First-principles data

Crystal	Case	Method	Remark	Result
free-standing (011) slab of polar orthorhombic (Pca21) Hf0.5Zr0.5O2 with 8 cation layers	c-axis polarization, alternating hafnium and zirconium planes, HF uptake of 3 per 37 Å² per side	r2SCAN on r2SCAN+rVV10 geometries	not checked against measurements; includes the effect of the field from its faces' net charge; the bare film is only metastable	adsorption energy per HF relative to the bare film (negative if favorable) -2.005 eV
a free-standing (011) film of 8 cation layers cut from polar orthorhombic (Pca21) HfO2	polar axis c, with 2 H2O taken up on each face per 37 Å² cell	one-shot HSE06 on r2SCAN+rVV10 orbitals and geometries	the same calculation in r2SCAN+rVV10 missed its lab check; includes the effect of the field from its faces' net charge; the bare film is only metastable	adsorption energy per H2O relative to the bare film (negative if favorable) -1.563 eV
free-standing (001) slab of polar orthorhombic (Pca21) ZrO2 with 6 cation layers	polar axis c, with 2 × (O added as a peroxide) on each face per 27 Å² cell, faces named by its polarization as cut	LDA on r2SCAN+rVV10 geometries	not checked against measurements; the film left that phase as it relaxed, and what it became depends on the search; rough, as the bare film leaves this phase	energy change on O2 uptake by the bare film to form peroxide, per oxygen atom added (negative if favored) -0.136 eV